Computed values

Within DFT-r2SCAN, Cu3TaTe4 (P-43m) is found to have a calculated smallest direct band-gap energy E_g,dir of 1.78 eV and a calculated band gap including spin-orbit coupling of 1.23 eV.

a (001)-oriented BaCrO4 surface (I41/a) (no spin) was studied in DFT-r2SCAN, where its VBM depth below vacuum equals 6.94 eV.

Bi2NiO6 (P42/mnm) was studied in r2SCANh, where its calculated smallest direct band-gap energy E_g,dir equals 0.47 eV, its theoretical density equals 8.53 g/cc and its formation energy with respect to competing phases equals 42 meV per atom.

Ti5Ge4 (P41212) was studied in DFT-r2SCAN, where its E_f equals -0.74 eV/atom.

Nb2WMo2O14 (C2/m) was studied in r2SCAN+rVV10, where its theoretical density equals 4.79 g/cc and its E_coh per atom equals 6.30 eV/atom.

CsTb7Ni4Cu12Si14Sb2 (P4/mmm) was studied in DFT-r2SCAN, where its E_f equals -0.65 eV/atom.

SrCa4O4(O2) (I4/mmm) was studied in DFT-HSE06, where its calculated bandgap energy equals 4.30 eV.

Within HSEsol, La12AgBiMg5Pt5O36 (P-1) is found to have a calculated bandgap energy of 2.92 eV.

WIr4Bi (I4/mmm) was studied in DFT-r2SCAN, where its theoretical density equals 17.76 g/cc, its formation energy with respect to competing phases equals 84 meV per atom, its E_coh per atom equals 6.63 eV/atom and its Fermi-level density of states equals 0.35 per eV per atom.

a (0001)-oriented Ir6CdSn2B3 surface (P-62m) (slab: large) was studied in DFT-r2SCAN, where its adsorption energy E_ads of H at the r2SCAN level equals -0.54 eV, its adsorption energy E_ads of S at the r2SCAN level equals -1.64 eV and its r2SCAN adsorption energy of H relative to that of S equals 1.10 eV.

Within DD-RSH-CAM with spin-orbit coupling, CdTe is found to have an offset of the lowest direct gap above the band gap calculated with DD-RSH-CAM of 0.00 eV.

K2Sc3Zr6O4N8 (Cm) was studied in DFT-r2SCAN, where its net magnetic moment μ equals 0.00 μB per atom.